formula	system	functional	remark	maximum decelerating force on the outgoing fragment [eV/Å]	height gained by the departing fragment at the maximum pull-back force [Å]
bare a-HfO2 modified by 2:1 Br-for-O replacement (2.5/nm²)	recoil ejection of HfBr from the surface, kick along the outward normal to the group HfBr as a whole with ligands that it shared with its neighbours, which has 3 Hf-O, 3 Hf-Br and 1 Br-Hf bonds to the surface and whose Hf lies 1.62 Å below the highest atom, 1.19 nm² cell at 0 K, one trajectory after a recoil of 20.29 eV, the departing fragment being the kicked atoms with any ligands that hung on them, less any that have broken away	r2SCAN molecular dynamics	a learned potential made the glass	7.06	0.90
Si0.5Ge0.5(100)-(2×1):H, one H per dimer atom, with an added O areal density of 13.1 nm⁻²	recoil ejection of Si(OH)2 from the surface, kick along the outward normal to the group Si(OH)2 as a whole, which has 2 Si-O bonds to the surface and whose Si lies 1.80 Å below the highest atom, 1.22 nm² cell at 0 K, one trajectory after a recoil of 12.34 eV, the departing fragment being the kicked atoms with any ligands that hung on them, less any that have broken away	r2SCAN molecular dynamics	-	8.88	0.99
monolayer of MoS2, then modified (S replaced by 2 O: 8.6 per nm²)	recoil ejection of MoO from the surface, kick along the outward normal to the group MoO as a whole with ligands that it shared with its neighbours, which has 3 Mo-S, 3 Mo-O and 1 O-Mo bonds to the surface and whose Mo lies 3.35 Å below the highest atom, 1.40 nm² cell at 0 K, one trajectory after a recoil of 11.96 eV, the departing fragment being the kicked atoms with any ligands that hung on them, less any that have broken away	r2SCAN molecular dynamics	-	5.46	0.40